DFT results

| compound | case | functional | remark | result |
|---|---|---|---|---|
| surface reaction O3(ad) → O2(ad) + O(ad) on ethylbenzene-modified Ru(0001) (1.3 molecules nm⁻²) | 1.59 nm² cell, PhEt: ethylbenzene | rev-vdW-DF2 | this method missed its lab check on clean surfaces' barriers; an adsorbed state may be short-lived; no saddle, as the path falls straight to the products; a reactant or product has no intact minimum | highest energy on the proposed pathway, referenced to products adsorbed on separate slabs 3.10 eV |
| elementary step SiH4* → SiH3* + H* on Cl-covered Mo(110) with 8.9 preadsorbed Cl atoms per nm² | A = 1.12 nm² | r2SCAN+rVV10//rev-vdW-DF2 | the same calculation in rev-vdW-DF2 missed its lab check on clean surfaces' barriers; the layer rearranges into a higher form than its reference, and a lower one may exist; the barrier may be far too high, as the top wasn't joined to the reactant; getting through the layer probably has a higher barrier; no saddle, as the path falls straight to the products | highest energy on the proposed pathway, referenced to products adsorbed on separate slabs 0.36 eV; energy of the highest point on the proposed path relative to the gas-phase reactant 0.03 eV |